{"formula": "CrSrF₆(112̄0) slab", "sg": "R3̄m", "case": "10.7 Å thick layer", "xc": "r2SCAN meta-GGA", "electron affinity [eV]": 7.86}
{"formula": "Ba3ScTi2O9", "sg": "P-3m1", "case": "neutral Sc-on-Ti antisite, 30-atom cell", "xc": "vdW-DF-C09", "remark": "doubtful", "total spin moment per cell [μ_B]": 0.047}
{"formula": "HgCd₃SeTe₃(010) slab", "sg": "Cm", "case": "11.3 Å thick layer", "xc": "HSE06 hybrid DFT", "average nearest-neighbor distance ⟨dNN⟩ [Å]": 2.717, "distance between the top and bottom atomic planes of the slab [Å]": 9.691, "minimum interatomic distance [Å]": 2.593}
{"formula": "ZnHfN2", "sg": "R-3m", "case": "(11-20) surface, 8.3 Å film", "xc": "DFT (PBEsol)", "electron affinity [eV]": 3.00}